{"formula": "TiTcPdAl", "sg": "F4̄3m, #216", "xc": "vdW-DF2", "remark": "without LO-TO splitting", "ω_max(Γ) [cm^-1]": 275}
{"formula": "Pd3Se2", "sg": "Cmcm", "xc": "PBEsol", "volumetric mass density [g/cc]": 9.448, "mean distance to the closest neighbouring atom [Å]": 2.553, "a [Å]": 3.569, "unit-cell parameter b [Å]": 12.13, "c [Å]": 7.751, "average first-shell bond length around the Pd site [Å]": 2.752}